Calculated properties

IrNi2Sb6 (P-31m, no. 162) was studied in r2SCAN, where its atomic volume equals 22 Å³ per atom.